DFT results

Bi2LaMg2 in P-3m1; r²SCAN+rVV10; occupation n_5d per La atom 2.3; occupied La 5d band center relative to the Fermi level -2.59 eV; occupation n_4f per La atom 0.2; occupied La 4f band center relative to the Fermi level -1.96 eV; occupation n_6s per Bi atom 1.7; occupied Bi 6s band center relative to the Fermi level -11.85 eV
Cu2PtSc4Zn in R-3m; DFT (r2SCAN); occupation n_3d per Sc atom 2.0; occupied Sc 3d band center relative to the Fermi level -2.09 eV; occupation n_5d per Pt atom 9.0; occupied Pt 5d band center relative to the Fermi level -4.05 eV; occupation n_3d per Cu atom 9.7; occupied Cu 3d band center relative to the Fermi level -3.24 eV
ScCo2In in Pmma; DFT (r2SCAN); occupation n_3d per Sc atom 1.9; occupied Sc 3d band center relative to the Fermi level -2.07 eV; occupation n_3d per Co atom 7.7; occupied Co 3d band center relative to the Fermi level -2.81 eV; occupation n_5s per In atom 1.2; occupied In 5s band center relative to the Fermi level -6.33 eV
AsBa3N in C2/m; r²SCAN+rVV10; occupation n_5p per Ba atom 5.9; normalized first moment of the occupied Ba 5p projected density of states about the VBM -13.12 eV; occupation n_4s per As atom 1.8; normalized first moment of the occupied As 4s projected density of states about the VBM -8.99 eV; occupation n_4p per As atom 4.8; normalized first moment of the occupied As 4p projected density of states about the VBM -1.01 eV
Au3Ca2Ga4Rh in P-4m2; DFT (r2SCAN); occupation n_4d per Rh atom 8.5; occupied Rh 4d band center relative to the Fermi level -2.43 eV; occupation n_5d per Au atom 9.6; occupied Au 5d band center relative to the Fermi level -5.40 eV; occupation n_4s per Ga atom 1.3; occupied Ga 4s band center relative to the Fermi level -6.63 eV
C13H9F4I2NOS in P2_1; r²SCAN+rVV10; occupation n_2p per F atom 5.2; normalized first moment of the occupied F 2p projected density of states about the VBM -6.52 eV
C12H16N2O5S in P-1; r²SCAN+rVV10; occupation n_2p per N atom 4.0; normalized first moment of the occupied N 2p projected density of states about the VBM -4.52 eV; occupation n_3p per S atom 1.6; normalized first moment of the occupied S 3p projected density of states about the VBM -6.94 eV
barium cerium(IV) phosphate (BaCe(PO4)2) in C2/c; DFT (r2SCAN); occupation n_3p per P atom 1.0; normalized first moment of the occupied P 3p projected density of states about the VBM -4.71 eV; occupation n_2p per O atom 4.9; normalized first moment of the occupied O 2p projected density of states about the VBM -2.36 eV